We ran DFT-HSE06 on Sm(SeO3)Cl (space group Pnma, #62) (remark: 4f levels left out) and found that its computed Eg^dir is 6.11 eV. When Y4Pt3Ga16 (space group P4/mmm, #123) is calculated with DFT-r2SCAN, the spectral width of the hyperbolic regime is 0.00 eV and the interband ε2 averaged over 800–2500 nm is 35. We ran DFT-r2SCAN on Pt6AgSn (space group P4/mmm, #123) and found that its Sn 5p orbital occupancy per atom is 2.5 and its occupied Sn 5p band center relative to the Fermi level is -5.30 eV. When La13Gd3O24 (space group C2) is calculated with DFT-r2SCAN, the hole effective mass at 7° from the a* axis is 7.2 m_0, the hole effective mass along b is 9.6 m_0 and the hole mass 7° off the c-axis is 11 m_0.